Calculated properties

[RPA@PBEsol] Nb2CrFe3 [R-3m] (remark: doubtful: it includes the strain energy of another functional's geometry): ΔEf = -0.1 eV per atom
[DFT-HSE06] CaCu2Al, (11-20)-oriented film, approx. thickness 10 Å, Si instead of the outermost Al: work function = 3.5 eV
[DFT-r2SCAN] La8SiBi5 [I-4, #82], neutral Si self-interstitial (Si_i), vs. pure elements, 28 atoms/cell: defect formation energy = -0.3 eV
[DFT-r2SCAN] WMoRu6 [P-3m1, #164]: cell parameter a = 5.464 Å, c-axis lattice parameter = 8.667 Å
[TM] half-Heusler ZrRuSb: calculated VBM–CBM gap = 0.0 eV
[DFT (LDA)] SrMg2Cu2Sn2 [R-3m, #166]: electronic density of states near the Fermi level (within about 0.4 eV) = 0.227 states/eV per atom
[DFT-PBEsol] HfZrCGe [P-6m2, #187], W incorporated on the Zr sublattice (W_Zr), sublattice concentration 1/8: electronic density of states near the Fermi level (within about 0.4 eV) = 0.376 states/eV per atom
[DFT-PBEsol] YLuCu4O8 [I-4, #82]: magnetic moment per atom = 0.1 μ_B/atom